{"formula": "BPS₄", "sg": "I222", "xc": "r²SCAN+rVV10", "Bader partial charge averaged over B sites [e]": 1.64, "Bader partial charge averaged over P sites [e]": 1.60, "Bader partial charge averaged over S sites [e]": -0.81}
{"formula": "Ca₄SbNSe", "sg": "Cmcm", "xc": "r²SCAN+rVV10", "Bader partial charge averaged over Ca sites [e]": 1.42, "Bader partial charge averaged over Sb sites [e]": -2.06, "Bader partial charge averaged over N sites [e]": -2.02, "Bader partial charge averaged over Se sites [e]": -1.58}
{"formula": "RhPdTe₄", "sg": "P2/m", "xc": "r²SCAN+rVV10", "Bader partial charge averaged over Pd sites [e]": -0.18, "Bader partial charge averaged over Rh sites [e]": -0.20, "Bader partial charge averaged over Te sites [e]": 0.09}
{"formula": "alluaudite Na₂MnFe₂P₃O₁₂", "xc": "r²SCAN+U", "Bader partial charge averaged over Na sites [e]": 0.90, "Bader partial charge averaged over Mn sites [e]": 1.60, "Bader partial charge averaged over Fe sites [e]": 1.81, "Bader partial charge averaged over P sites [e]": 3.88, "Bader partial charge averaged over O sites [e]": -1.55}
{"formula": "ZrCu6In6", "sg": "Immm", "xc": "DFT (r2SCAN)", "Bader partial charge averaged over Zr sites [e]": 1.29, "Bader partial charge averaged over Cu sites [e]": -0.24, "Bader partial charge averaged over In sites [e]": 0.03}
{"formula": "Al₃CuPt₄Sr₂", "sg": "P4̄m2", "xc": "DFT (r2SCAN)", "Bader partial charge averaged over Sr sites [e]": 1.42, "Bader partial charge averaged over Pt sites [e]": -2.11, "Bader partial charge averaged over Cu sites [e]": 0.08, "Bader partial charge averaged over Al sites [e]": 1.84}
{"formula": "Zn₄CuPt₃La₂", "sg": "P4̄m2", "xc": "DFT (r2SCAN)", "Bader partial charge averaged over La sites [e]": 1.65, "Bader partial charge averaged over Pt sites [e]": -1.33, "Bader partial charge averaged over Cu sites [e]": -0.17, "Bader partial charge averaged over Zn sites [e]": 0.22}
{"formula": "ThCeSr₂P₄", "sg": "P2/m", "xc": "r²SCAN+rVV10", "Bader partial charge averaged over Sr sites [e]": 1.44, "Bader partial charge averaged over Ce sites [e]": 1.74, "Bader partial charge averaged over Th sites [e]": 2.09, "Bader partial charge averaged over P sites [e]": -1.68}